[PBEsol on HSE06 geometries] monoclinic HfO₂, nitrogen in an interstitial position adjacent to hafnium-site tantalum (Nᵢ–Ta_Hf), charge -3, spin 1/2, about C1 symmetry, nucleus: O with 3 Hf at 2.04 to 2.19 Å, part of the defect, 3.21 Å from the atom with the most spin: isotropic hyperfine parameter a for ¹⁷O = -8.06 MHz, anisotropic part b of the ¹⁷O hyperfine interaction (A∥ = a_iso + 2b) = -5.06 MHz, electric quadrupole interaction constant eQV_zz/h of O-17 = 1.88 MHz, N↑ − N↓ in the atom's Voronoi cell = 0.042 electrons
[DD-PBE0 on HSE06 geometries] HfZrO4 (space group Pc), Cr on Hf's site, polar orthorhombic phase, Hf and Zr in alternate (001) planes, charge -2, spin 2, about C1 symmetry, nucleus: O with 1 Hf at 2.04 Å and 2 Zr at 2.04 to 2.14 Å, 2.66 Å from the atom with the most spin: isotropic hyperfine parameter a for ¹⁷O = -5.62 MHz, anisotropic part b of the ¹⁷O hyperfine interaction (A∥ = a_iso + 2b) = -0.81 MHz, electric quadrupole interaction constant eQV_zz/h of O-17 = 0.83 MHz, N↑ − N↓ in the atom's Voronoi cell = 0.027 electrons
[HSE06] alpha-Al₂O₃ (space group R3̄c), aluminum-site gallium adjacent to oxygen-site chlorine (Ga_Al–Cl_O), charge +2, spin 1/2, about C1 symmetry, nucleus: O with 4 Al at 1.90 to 2.10 Å, 2.34 Å from the atom with the most spin: isotropic hyperfine parameter a for ¹⁷O = -42.4 MHz, anisotropic part b of the ¹⁷O hyperfine interaction (A∥ = a_iso + 2b) = -53.4 MHz, electric quadrupole interaction constant eQV_zz/h of O-17 = -3.88 MHz, electric field gradient asymmetry parameter = 0.39, N↑ − N↓ in the atom's Voronoi cell = 0.317 electrons, atomic s spin population ρ_s (PAW sphere) = 0.008 electrons
[DD-PBE0 on HSE06 geometries] m-ZrO₂, zirconium-site niobium (Nb_Zr), charge -1, spin 1, about C1 symmetry, nucleus: O with 3 Zr at 2.15 to 2.22 Å and 1 Nb at 2.28 Å, 2.28 Å from the atom with the most spin: isotropic hyperfine parameter a for ¹⁷O = 0.60 MHz, anisotropic part b of the ¹⁷O hyperfine interaction (A∥ = a_iso + 2b) = 1.46 MHz, electric quadrupole interaction constant eQV_zz/h of O-17 = 0.44 MHz, N↑ − N↓ in the atom's Voronoi cell = 0.046 electrons